* Si₀.₅Ge₀.₅(100) (2×1), H-capped on every dimer atom, with 4.9 nm⁻² of the H exchanged for Cl, recoil ejection of GeCl from the surface, kick along the outward normal to the group GeCl as a whole, which has 2 Ge-Si and 1 Ge-Ge bonds to the surface and whose Ge lies 2.10 Å below the highest atom, 1.22 nm² cell at 0 K: RPBE on r2SCAN geometries (remark: not checked against measurements) unrelaxed removal energy of neutral GeCl (all atoms fixed) 4.25 eV
* a shorted capacitor of wurtzite Zn0.67Mg0.33O (0001) between Ta-ended TaC(111) electrodes, 8 cation planes thick, ordered alloy with zigzag chains of the rarer cation, rock-salt TaC strained to fit the film, single domain: HSE06 band edges on the r2SCAN+rVV10 line-up (remark: this method missed its lab check; an interface reacted; a band edge is near the Fermi level in r2SCAN+rVV10, so carriers may spill into the film) electron Schottky barrier height with polarization pointing away from the interface 0.42 eV, n-type SBH (polarization into the interface) 0.12 eV, hole injection barrier at the electrode from which the polarization points away 3.04 eV, φ_Bp at the interface where P points from the film into the electrode 3.34 eV